DFT results

## clean Si0.5Ge0.5(100)-p(2×2) with buckled dimers, surface Ge atom (bonded to 3 Si, and to Al of the adsorbate; 0.3 Å below the adsorbate-free surface's top heavy atom) beside reacted AlMe2(OiPr) (split into C4H10AlO (on Ge and Si) and CH3 (on Si)), at a coverage of 0.82/nm²
HSE06 ΔSCF on r2SCAN+rVV10 geometries results
remark: its lab check passed, but had no case like this; one random arrangement of the alloy; a 3p hole stands in for the 3d one; other products may be lower
Ge 3d5/2 BE (vs. E_vac of the adsorbate-free surface, one-point calibration to experiment): 33.98 eV
Ge 3d5/2 core-level shift with respect to the substrate line: 0.04 eV

## OH/H-terminated Si(100)-(2×1) (one of each per dimer, all OH on the same side of the dimer row), Ge atom (in Cl3Ge; bonded to 3 Cl, and to Si of the surface) of reacted GeCl4 (split into Cl3Ge (on Si) and Cl (on Si)), at a coverage of 0.85/nm²
PBEsol ΔSCF on r2SCAN+rVV10 geometries results
remark: its lab check passed, but had no case like this; the surface is metastable, as it has a lower form; includes a rearrangement of the slab; a 3p hole stands in for the 3d one; other products may be lower
Ge 3d5/2 BE (vs. E_vac of the adsorbate-free surface, one-point calibration to experiment): 35.86 eV

## clean monoclinic HfO2(-111) surface, Ge atom (in Cl3Ge; bonded to 3 Cl, and to O of the surface) of reacted GeCl4 (split into Cl3Ge (on Hf and O) and Cl (on Hf)), at a coverage of 0.76/nm²
PBEsol ΔSCF on r2SCAN+rVV10 geometries results
remark: its lab check passed, but had no case like this; a 3p hole stands in for the 3d one; other products may be lower; less sure, as electrons probably drifted into a level that the hole pulls down
Ge 3d5/2 BE (vs. E_vac of the adsorbate-free surface, one-point calibration to experiment): 38.06 eV

## bare (100)-oriented germanium surface with asymmetric dimers in a primitive (2×2) pattern, surface Ge atom (bonded to 3 Ge, and to Cl of the adsorbate; 0.6 Å below the adsorbate-free surface's top heavy atom) beside intact adsorbed BCl3, at a coverage of 0.78/nm²
HSE06 ΔSCF on r2SCAN+rVV10 geometries results
remark: its lab check passed, but had no case like this; partly dissociated, with a bond stretched by over 18%; a 3p hole stands in for the 3d one; at best metastable, as a reacted form is lower
Ge 3d5/2 BE (vs. E_vac of the adsorbate-free surface, one-point calibration to experiment): 34.22 eV
Ge 3d5/2 core-level shift with respect to the substrate line: 0.40 eV